Calculations on Al at the Σ9 symmetric tilt grain boundary with [1-10] tilt axis and (221) habit plane in fcc Ir (X_Ir substitutional at the GB, distance to GB plane 1.7 Å, one X atom per 0.89 nm²) with r2SCAN (remark: this method missed its lab check) yield an energy change on moving the solute from a substitutional site in bulk Ir to the segregation site of 0.08 eV.